layered VLiO₂ [#166]
functional: r²SCAN
volume: 8.8 Å³ per atom

Gd2Cu7 [Cmcm]
functional: PBE
largest atomic moment: 7.01 μB
magnetisation: 0.00 T
size of the spin polarisation at Fermi level: 0.0 %
lead of parallel spins over the best other order: -5 meV per magnetic atom